Calculated properties

| Crystal | System | Theory | Remark | Quadrupole coupling C_Q of ¹⁷O [MHz] |
|---|---|---|---|---|
| amorphous InGaZnO4 | O atom (bonded to 1 In, 1 Ga and 2 Zn; 3.33 Å from the defect) at interstitial H (charge -1; as H on metal; nearest metals Zn at 1.7 Å, Zn at 1.7 Å, In at 2.6 Å, Ga at 3.3 Å and Zn at 3.3 Å) | LAK on r2SCAN geometries | such values missed their lab check; a learned potential made the glass; usually not the lowest form at this charge | 1.87 |
| amorphous In-Ga-Zn oxide (In:Ga:Zn = 3:1:2) | O atom (bonded to 3 In and 1 Zn; 3.56 Å from the defect) at interstitial H (charge -1; as H on metal; nearest metals In at 1.8 Å, Zn at 1.8 Å, In at 2.8 Å, Zn at 2.8 Å and Zn at 3.0 Å) | HSE06 on r2SCAN geometries | such values missed their lab check; a learned potential made the glass; usually not the lowest form at this charge; includes a lasting rearrangement of the glass | 2.10 |